Simulation summary

TiVO4 [Cm] by r2SCAN+U and HSE06 -> ν of the strongest IR band 451 cm^-1, band strength A of the most intense IR absorption 2293 km/mol, sum of infrared (IR) band intensities 11247 km/mol, highest longitudinal-optic (LO) polar mode frequency 934 cm^-1
yttrium disulfide [C2/m, monoclinic] by DFT (r2SCAN) -> ν of the strongest IR band 224 cm^-1, band strength A of the most intense IR absorption 295 km/mol, sum of infrared (IR) band intensities 1094 km/mol, highest longitudinal-optic (LO) polar mode frequency 325 cm^-1
calcium stannate [Imma, orthorhombic] by DFT (r2SCAN) -> ν of the strongest IR band 316 cm^-1, band strength A of the most intense IR absorption 505 km/mol, sum of infrared (IR) band intensities 3742 km/mol, highest longitudinal-optic (LO) polar mode frequency 766 cm^-1
cesium triborate [P2₁2₁2₁, orthorhombic] by DFT (r2SCAN) -> ν of the strongest IR band 910 cm^-1, band strength A of the most intense IR absorption 780 km/mol, sum of infrared (IR) band intensities 7210 km/mol, highest longitudinal-optic (LO) polar mode frequency 1532 cm^-1
cuprous oxide [Fd-3m, cubic] by DFT (r2SCAN) -> ν of the strongest IR band 691 cm^-1, band strength A of the most intense IR absorption 173 km/mol, sum of infrared (IR) band intensities 175 km/mol, highest longitudinal-optic (LO) polar mode frequency 699 cm^-1
PrSbO₄ [P2₁/c, monoclinic] by DFT (r2SCAN) -> ν of the strongest IR band 343 cm^-1, band strength A of the most intense IR absorption 843 km/mol, sum of infrared (IR) band intensities 5010 km/mol, highest longitudinal-optic (LO) polar mode frequency 773 cm^-1
MgZnSi₂As₄ [I-4, tetragonal] by DFT (r2SCAN) -> ν of the strongest IR band 392 cm^-1, band strength A of the most intense IR absorption 802 km/mol, sum of infrared (IR) band intensities 2050 km/mol, highest longitudinal-optic (LO) polar mode frequency 408 cm^-1
Ruddlesden-Popper SrLa₂Al₂O₇ by DFT (r2SCAN) -> ν of the strongest IR band 436 cm^-1, band strength A of the most intense IR absorption 3187 km/mol, sum of infrared (IR) band intensities 10315 km/mol, highest longitudinal-optic (LO) polar mode frequency 807 cm^-1